Computed values

[GGA-PBEsol] B2 thorium monophosphide: E_form = -1.26 eV per atom; vs expt.: ThP (Fm-3m): formation enthalpy = -83.2 kcal/mol (single crystal, 298 K)
[rVV10] ordered Cd0.5Mg0.5S (No. 187): E_form = -0.89 eV per atom
[r²SCAN] ordered Mg0.5Zn0.5Se (No. 156) (remark: doubtful: it includes the strain energy of another functional's geometry): E_form = -1.13 eV per atom
[LAK] distrontium iridium tetroxide (No. 139) (remark: doubtful: it includes the strain energy of another functional's geometry): E_form = -2.23 eV per atom
[r²SCAN] ordered Sn0.5Ge0.5SSe, two-dimensional (2D) nanosheet: E_form = -0.28 eV per atom
[PET-OMat-S (machine-learned potential)] PbCd2SSe2 (Imm2): E_form = -0.53 eV per atom
[rev-vdW-DF2] GeSnSTe (Amm2): E_form = -0.31 eV per atom
[WC] NbW4HfC6 (No. 156): E_form = -0.16 eV per atom
[GGA-PBE] AgPdTiSi (No. 216) (remark: doubtful: it includes the strain energy of another functional's geometry): E_form = -0.25 eV per atom
[GGA-PBE] MnP-type iridium monosilicide (No. 62) (remark: doubtful: it includes the strain energy of another functional's geometry): E_form = -0.67 eV per atom; vs expt.: formation enthalpy = -0.694 eV/atom (298 K)
[MS2] tetragonal BTO (No. 99) (remark: doubtful: it includes the strain energy of another functional's geometry): E_form = -3.20 eV per atom; vs expt.: formation enthalpy = -1659.8 kJ/mol (298 K)
[LDA] GeZnSSe (No. 187) (remark: doubtful: it includes the strain energy of another functional's geometry): E_form = -0.17 eV per atom